Simulation summary

[r2SCAN+rVV10] hydroxylated α-Al2O3(1-102), with 4.1 terminal OH and 4.1 bridging OH per nm², after adsorbing 1.6 HCl per nm², 1.22 nm² cell (remark: from a provisional projection; the starting surface has a lower form): initial mean ICOHP of intact Al–O backbonds, surface Al later bonded to 1 added Cl = -4.15 eV, average Al-O back-bond ICOHP after surface modification (unbroken bonds, surface Al with 1 added Cl) = -4.48 eV
[transition-state theory on r2SCAN+rVV10] a-Si3N4 surface at coverages of 4.3 nm⁻² for NH2 and 4.3 nm⁻² for NH, etch step (*N)SiF3 + HF(g) → *NH + SiF4(g) (HF breaking the last Si-N back bond; once the site has reacted with 2 HF), Si site, reactant r(Si-F) = 1.58, 1.58, 1.58 Å and r(Si-N) = 1.67 Å, rupture of the 1.67 Å bond, A_cell = 1.16 nm² (remark: this method missed its lab check on barriers; a higher saddle may lie on the way; its edge-sharing tetrahedra may be unusually reactive; one patch of a glass that a learned potential made; one site of one small amorphous model; the surface is metastable, as it has a lower form): common logarithm of the rate in s⁻¹ per empty site for crossing the barrier from the gas at 1 Torr and 250 °C = -2.2, common logarithm of the rate in s⁻¹ per empty site for crossing the barrier from the gas at 1 Torr and 600 °C = -0.4, log10 of the forward rate constant (s⁻¹) at 25 °C, starting from the adsorbed reactant = -9.3, log10 of the forward rate constant (s⁻¹) at 250 °C, starting from the adsorbed reactant = 0.1, log10 of the forward rate constant (s⁻¹) at 600 °C, starting from the adsorbed reactant = 5.1
[LC-ωPBE-D3(BJ)/SMD//B3LYP-D4 with no outer waters] aqueous-phase ligand exchange [Co(H2PO4)(H2O)5]²⁺ + H2PO4⁻ → [Co(H2PO4)2(H2O)4]⁺ + H2O, ligand, in any protonation state: phosphate (remark: the same calculation in ωB97M-V/SMD missed its lab check; the method's mean absolute error on like measurements is 10.4 log units): decadic logarithm of the complexation constant at 25 °C = 11.9
[HSE06-D3(BJ)//r2SCAN+rVV10] BaF2(111), reaction Ba(OCH3)* + F* + CH3OH(g) → Ba(OCH3)2* + HF(g) at a top Ba atom (originally bonded to 7 F), 1.48 nm² cell (remark: not checked against measurements): reaction energy of the ligand's uptake = 0.81 eV
[TASK] N substituting for O, with H added, near the a-HfO2/a-In3GaZn2O8 interface, 0.5 Å into the a-In3GaZn2O8 from interface 1 (remark: one site in one model; one charge is only metastable; the glass itself may hold the carrier; the passivant doesn't stay bonded at the defect; the same calculation in HSE06 missed its lab check): ε(+1/0) − E_VBM, a-In3GaZn2O8 = -0.54 eV
[PBEsol ΔSCF on r2SCAN+rVV10 geometries] amorphous HfO2 surface at a coverage of 6.7 OH per nm², N atom (bonded to 2 C and Si, and to Hf of the surface) of intact adsorbed SiH3(NMe2), adsorption density 0.84 nm⁻² (remark: its lab check passed, but had no case like this; one small patch, and a learned potential made the glass): N 1s binding energy (referenced to the vacuum level of the adsorbate-free surface, calibrated to one measured line) = 403.96 eV
[HSE06 on r2SCAN geometries] In-Zn-O in the amorphous phase (In:Zn at. ratio 1:3), O atom (neighbours Zn at 1.95 Å (which has 4 O), In at 2.06 Å (5 O), In at 2.11 Å (6 O), Zn at 2.25 Å (4 O); 2.61 Å from the defect) at an O vacancy with one H 2.1 Å away (charge -1; as H on metal; the missing O was bonded to 2 In and 2 Zn; the metals nearest to the vacant site are Zn at 1.7 Å, In at 2.0 Å, Zn at 2.3 Å, In at 2.6 Å and Zn at 2.6 Å) (remark: such values missed their lab check; a learned potential made the glass; it may ionize in a larger cell; metals trap two of the electrons, and in HSE06 such forms are almost never as stable as charge +1): C_Q (e²qQ/h) of ¹⁷O = -2.22 MHz, asymmetry parameter of the nuclear quadrupole interaction = 0.70
[harmonic transition-state theory on r2SCAN+rVV10//rev-vdW-DF2] bond scission of adsorbed CH2NH that gives CH2* and NH* on the Al-terminated (10-11) surface of Ni2Al3 (remark: the same calculation in rev-vdW-DF2 missed its lab check on barriers): log10(k_f/s⁻¹) at 200 °C = -1.0, log10(k_f/s⁻¹) at 300 °C = 1.6, log10(k_f/s⁻¹) at 400 °C = 3.4, log10(k_rev/s⁻¹) at 300 °C, per site at unit coverages = -7.4, log10 of the reactive sticking coefficient at 300 °C = 0.0
[HSE06 on r2SCAN geometries] amorphous In2O3 (a-In2O3), In atom (bonded to 6 O; 2.82 Å from the defect) at interstitial H (charge +1; as a hydroxyl; nearest metals In at 2.6 Å, In at 2.7 Å, In at 2.8 Å, In at 2.9 Å and In at 2.9 Å) (remark: such values missed their lab check, which had only other elements; a learned potential made the glass): ¹¹⁵In nuclear quadrupole coupling constant (C_Q) = 198 MHz
[DD-PBE0 on HSE06 geometries] zircon-type HfSiO4, Ti-Al pair (Ti_Hf–Al_Si), charge 0, spin 1/2, about Cs symmetry, nucleus: O with 1 Al at 1.83 Å, 1 Ti at 2.12 Å and 1 Hf at 2.41 Å, with the most spin: isotropic hyperfine parameter a for ¹⁷O = -52.4 MHz, uniaxial hyperfine constant b of the oxygen-17 nucleus (A∥ = a + 2b) = -130 MHz, C_Q(¹⁷O) = -14.7 MHz, local spin population from Voronoi analysis = 0.886 electrons
[LDA on r2SCAN+rVV10 geometries] substrate-free Hf0.5Zr0.5O2 film with a thickness of 6 cation layers, cut parallel to the (001) plane of the polar Pca21 crystal, polar along c, Hf and Zr alternating plane by plane, 1×2 supercell, 2 OH⁻ added to the positive end and 2 H⁺ added to the negative end of the polarization, 2 In replacing Hf and 1 missing O per 53 Å² cell, dopants placed in the outermost cation layer at the positive end (remark: not checked against measurements; includes a lasting rearrangement of the host): dopant solution energy per In atom, bixbyite In2O3 consumed and monoclinic HfO2 released = -0.003 eV per In
[RPBE//r2SCAN+rVV10] GaN(10-10), with one NH2 on each top Ga and one H on each top N, after adsorbing 2.0 HCl per nm², removal of one surface atom as NH3(g), 0.99 nm² cell (remark: not checked against measurements; an upper bound): ΔE_rem (minimum over sites found, any ligands supplied by the surface) = 0.43 eV
[harmonic transition-state theory on optB88-vdW//rev-vdW-DF2] the reaction CH3CH2I* → CH2CH2I* + H* on Ir(111) precovered with 7.8 CO per nm², 1.03 nm² cell (remark: the same calculation in rev-vdW-DF2 missed its lab check on clean surfaces' barriers; the barrier may be too high, as the path starts above the reactants' lowest state; the layer rearranges into a higher form than its reference, and a lower one may exist): log10 of the reactive sticking probability at 300 °C, assuming no blocking by the layer = -12.9
[binary-encounter-Bethe (BEB) theory on G0W0 levels//ωB97X-D3(BJ)] gaseous PdOF, name: fluorooxopalladium (remark: not checked against measurements): peak electron-impact total ionization cross section (TICS) = 8.10 Å², electron energy at which the ionization cross section peaks = 99 eV
[r2SCAN+rVV10] H-passivated Si(100)-2×1 surface made up of H–Si–Si–H dimers, band of the Hf-N stretch of N bonded to two C and Hf (mixed with the rock of CH3 bonded to C; 3 modes per cell) at the reacting site after the step Si-H* + Hf(NEtMe)4 → Si-Hf(NEtMe)3* + HNEtMe, cell area 1.2 nm² (remark: the product may have lower forms): bond length averaged over the stretching bonds = 2.007 Å, bond-parallel Cartesian force constant k_∥ between the two bonded atoms = 20.0 eV/Å², portion of the band attributable to the stated motion = 32 %
[ωB97M-V//ωB97X-D3(BJ)] gaseous CuBr2, name: copper dibromide (remark: the double hybrid and the other functionals disagree): electron affinity (adiabatic) = 4.20 eV
[r2SCAN+rVV10] Al4Sb3As (P-43m, #215), substitutional K impurity at the Al site (K_Al), ordered phase of the alloy (remark: this charge state isn't settled): Bader charge on K for defect charge state q = 0 = 0.73 e
[PBEsol on r2SCAN+rVV10 geometries] substrate-free ZrO2 film with a thickness of 8 cation layers, cut parallel to the (011) plane of the polar Pca21 crystal, polar axis along c, 4 H2O adsorbed on each surface per 38 Å² cell (remark: the same calculation in r2SCAN+rVV10 missed its lab check; includes the effect of the field from its faces' net charge; the bare film is only metastable): adsorption energy per H2O relative to the bare film (negative if favorable) = -1.184 eV
[rev-vdW-DF2] S-substituted C54-TiSi2(131) (one Ti site, 4.6 Å below the Si/Ti-terminated surface), axis convention a < b < c, S relaxes away from the substitutional site: z(S) − z(top atoms of clean surface) = -4.31 Å, off-centre displacement of the sulfur atom = 0.95 Å, minimum S–Si interatomic distance = 2.18 Å, net Bader charge of S = -1.30 e, maximum displacement of the host atoms = 0.39 Å
[r2SCAN] 4H-SiC, C-C pair (C_Si–C_Si), 4H polytype, charge +2, on the Si site with 4 C at 1.88 to 1.89 Å, atom: Si with 4 C at 1.86 to 1.96 Å, 2.9 Å from the defect: ground-state Bader charge of Si = 2.68 e, change in Si Bader charge relative to the perfect crystal = -0.06 e
[r2SCAN on r2SCAN+rVV10 geometries] bare, unpassivated (100) MgO, C atom (bonded to N and 3 C; one of 2 alike) of intact adsorbed SiH2(NHtBu)2, adsorption density 0.71 nm⁻²: Bader charge on C in the ground state = 0.41 e, net Bader charge of the core-ionized carbon atom, core-hole charge included = -0.70 e, adsorbate Bader electron gain in the core-hole state (overstates charge transfer) = 0.12
[r2SCAN on PBEsol geometries] CoSi (P2_13, #198), randomly distributed C interstitials, 6.2 per 100 host sites, ferromagnetic initial configuration (remark: the interstitials may not be on their most stable site; a cell changed shape, which a film might not allow; not fully relaxed; this functional tends to overestimate metals' moments): average local moment magnitude = 0.03 Bohr magnetons, largest local magnetic moment magnitude = 0.76 Bohr magnetons
[B2GP-PLYP-D3(BJ)//ωB97X-D3(BJ)] gas-phase dissociative ionization e⁻ + Nb(O)H(OiPr)2 → NbO(OiPr)2 + H⁺ + 2 e⁻ (remark: not checked against measurements): 0 K thermochemical limit for the reaction = 16.71 eV
[r2SCAN+rVV10] wurtzite-type Al0.67Sc0.33N(0001) capacitor with Ti-terminated TiN(111) electrodes at zero bias, 8 cation planes thick, ordered alloy with zigzag chains of the rarer cation, rock-salt TiN strained to fit the film, abrupt single-domain model, polarized from bottom to top, with one N moved from the film's outermost layer into the electrode at the bottom interface, one per 55 Å², neutral cell, planes counted from the interface that the polarization points away from (remark: not checked against measurements; the electrode is strained by up to 5.6%): average cation Bader charge in cation layer 7 = 2.22 e, average cation Bader charge in cation layer 8 = 1.74 e
[optB88-vdW//rev-vdW-DF2] dissociation of adsorbed SiI4 into SiI3* and I* on Si-terminated Mo5Si3(110) (remark: not checked against measurements): reaction energy for separately adsorbed reactants and products = -0.55 eV
[r2SCAN+rVV10] pristine Ru(0001), O atom (bonded to C and Ru, and to Ru of the surface; O-C 1.39 Å, O-Ru 2.08 Å, O-surface Ru 2.04 Å) of intact adsorbed Ru(acac)3, adsorption density 0.63 nm⁻² (remark: partly dissociated, with a bond stretched by over 18%): z − z(top heavy atom of the adsorbate-free surface) = 2.0 Å
[rev-vdW-DF2] decomposition of surface-bound H2O2 to surface-bound OOH and H on Rh(111) with 9.9 coadsorbed CO per nm², surface cell area 1.01 nm² (remark: not checked against measurements; an adsorbed state may be short-lived): reaction energy for separately adsorbed reactants and products = 0.45 eV
[rev-vdW-DF2 on r2SCAN+rVV10 geometries] a-SiBCN containing 8 at.% H (Si28B24N54C8H10 cell), one Xe atom, at one cell's bottleneck, in a ring of 8 Si, 3 B and 11 N atoms, centred 1.71 Å from the nearest atom of the undisturbed glass, closest contact Xe to H 2.51 Å (remark: not checked against measurements; the glass is a bond-switching model): permeation activation energy E_P (maximum along the most favorable pathway through the glass, measured from the free gas) = 3.34 eV
[HSE06 on r2SCAN+rVV10 geometries] P21/c ZrO2 with 6.25% of the cations replaced by Ga, charge-balanced by O vacancies at 1.56% site concentration, +1% biaxial strain relative to the polar phase's (111) plane, lowest-energy orientation for this phase, one Zr30Ga2O63 SQS cell (remark: not checked against measurements): ΔE relative to the polar Pca2_1 film = 37.4 meV per formula unit
[LDA] Sc-substituted polar orthorhombic HfO2 with Sc on 12.5% of cation sites and 3.12% of the O sites vacant to compensate it, -2% biaxial strain relative to the polar phase's (001) plane, lowest-energy orientation for this phase, one Hf28Sc4O62 SQS cell (remark: not checked against measurements): shortest edge length of the pseudo-cubic unit cell = 4.887 Å, length of the middle pseudocubic axis = 5.051 Å, longest cell edge in the pseudocubic setting = 5.183 Å
[HSE06 on r2SCAN geometries] In-Ga-O in the amorphous phase (In:Ga at. ratio 1:1), O atom (bonded to 1 In and 2 Ga; to 2 In and 2 Ga without the defect; 3.07 Å from the defect) at interstitial H (charge -1; as H on metal; nearest metals Ga at 1.5 Å, In at 2.3 Å, Ga at 3.2 Å, In at 3.3 Å and Ga at 3.3 Å) (remark: such values missed their lab check; a learned potential made the glass; usually not the lowest form at this charge): C_Q (e²qQ/h) of ¹⁷O = 3.35 MHz
[r2SCAN+rVV10 on rev-vdW-DF2 geometries] pristine Ta(110), ordered monolayer of the carboxylic acid C8H8O2 (R-COOH → RCOO* + ½ H2, R = benzyl), 3.72 molecules/nm², 2 per cell (remark: not checked against measurements): work function of the surface without the monolayer = 5.01 eV